Within r²SCAN, the (001) surface of BaSrSi (#62) (outermost layer Ba, subsurface Si) is found to have a surface formation energy of 0.53 J m-2.

Within r²SCAN+rVV10, the (001) surface of NiPS3 (C2/m) (ending in 3 S over P) is found to have a surface formation energy of 0.16 J m-2.

The (013) surface of HgGeS (#59) (outermost layer S, subsurface Hg) was studied in r²SCAN+rVV10, where its surface formation energy equals 0.30 J m-2.

Within r²SCAN+rVV10, the (001) surface of AsO2 (Pnma) (ending in 2 O (out of AsO2) over As, As (out of AsO2), 2 O, 2 O, AsO2, As, As and AsO2) is found to have a surface formation energy of 0.60 J m-2.

The (130) surface of Ti₃GeN (#63) (outermost layer Ge, subsurface 3 Ti) was studied in r²SCAN, where its surface formation energy equals 1.71 J m-2.

The (110) surface of Pu(IO3)4 (P42/n) (ending in O over I2O2) was studied in r²SCAN+rVV10, where its surface formation energy equals 0.43 J m-2.

Within r²SCAN+U, the (210) surface of RbMnCl₃ (rubidium manganese trichloride) (#221) (outermost layer half a layer of RbCl, subsurface MnCl₂) is found to have a surface formation energy of 0.28 J m-2.

Within r²SCAN, the (0001) surface of Hf₃TaC₄ (#166) (outermost layer half a layer of Ta, subsurface C) is found to have a surface formation energy of 4.36 J m-2.

The (010) surface of SrMn(SeO3)2 (P21/c) (ending in O over half a plane of Se, O and SrO) was studied in r²SCAN+U, where its surface formation energy equals 0.48 J m-2.

The (101̄4) surface of MgCN₂ (magnesium cyanamide) (#166) (outermost layer N, subsurface MgC) was studied in r²SCAN, where its surface formation energy equals 1.24 J m-2.

Within r²SCAN, the (010) surface of LiSrBS₃ (#62) (outermost layer half a layer of Li, subsurface S) is found to have a surface formation energy of 0.36 J m-2.

The (31-2) surface of ZnNi4O5 (C2/m) (ending in ZnNi4O5 over ZnNi4O5) was studied in r²SCAN+U, where its surface formation energy equals 1.07 J m-2.

Within r²SCAN, the (311) surface of NaCl-type silver fluoride (outermost layer half a layer of F, subsurface Ag) is found to have a surface formation energy of 0.41 J m-2.

Within r²SCAN, the (100) surface of MgCu2 (Fd-3m) (ending in half a plane of Cu over Mg) is found to have a surface formation energy of 1.45 J m-2.

The (0001) surface of Ba₂SrZn₂Ge₂ (#166) (outermost layer Ba, subsurface ZnGe) was studied in r²SCAN+rVV10, where its surface formation energy equals 0.41 J m-2.

The (001) surface of ScO (scandium monoxide) (#59) (outermost layer O, subsurface Sc) was studied in r²SCAN, where its surface formation energy equals 1.60 J m-2.